Computed values

formula, space group, system, theory, remark, surface formation energy [J m⁻²]
monoclinic barium scandium telluride (BaScTe3), C2/m, "(001) facet, 8.1 Å film", PET-OMAD-S+D3(BJ) (machine-learned potential), -, 0.67
BaSr2Fe2O6, I4/mmm, "(101) surface, 3.8 Å film", DFT-r2SCAN, not the ground state, 0.77
cubic Ti-Nb-V compound TiNb2V(110) slab, F-43m, 4.5 Å film, DFT-r2SCAN, -, 1.97
tetragonal nickel zirconium germanide (Ni2ZrGe2), P4/nmm, "(100) facet, 5.7 Å film", r²SCAN+rVV10, -, 1.89
orthorhombic VWAsP(010) slab, Pmn21, 11.4 Å film, SG4, doubtful: it includes the strain energy of another functional's geometry, 2.31
monoclinic cobalt titanium rhodium selenide (CoTiRhSe4), Cm, "(010) facet, 5.2 Å film", DFT-HSE06, doubtful: it includes the strain energy of another functional's geometry, 0.75
orthorhombic Sc-Ta-Ru compound ScTa2Ru(010) slab, Immm, 6.7 Å film, DFT-r2SCAN, -, 2.31
BaCdBiF, P4/nmm, "(100) surface, 9.3 Å film", DFT-r2SCAN, -, 0.50
ThSb, Pm-3m, "(110) surface, 13.5 Å film", DFT-r2SCAN, -, 0.77
tetragonal palladium bismuth telluride (Pd7BiTe2), I4/mmm, "(100) facet, 8.7 Å film", MS-PBEl, doubtful: it includes the strain energy of another functional's geometry, 0.40
tetragonal Mg-Hf-Zr-Zn compound MgHfZrZn(110) slab, P4mm, 4.4 Å film, DFT-HSE06, doubtful: it includes the strain energy of another functional's geometry, 1.43
tetragonal Co-Pt compound CoPt3(110) slab, P4/mmm, 3.8 Å film, DFT (LDA), doubtful: it includes the strain energy of another functional's geometry, 2.88
Co3Ni2Si5, P4/mmm, "(110) surface, 7.9 Å film", mBEEF, doubtful: it includes the strain energy of another functional's geometry, 0.91
In4Sn, P4/nbm, "(001) surface, 13.1 Å film", DFT (LDA), doubtful: it includes the strain energy of another functional's geometry, 0.56
rhombohedral iron cobalt germanide (Fe2Co2Ge), R-3m, "(0001) facet, 4.1 Å film", DFT-r2SCAN, -, 2.51
monoclinic Ca-Rh-Zn compound Ca2Rh2Zn(100) slab, C2/c, 14.1 Å film, DFT-HSE06, doubtful: it includes the strain energy of another functional's geometry, 1.01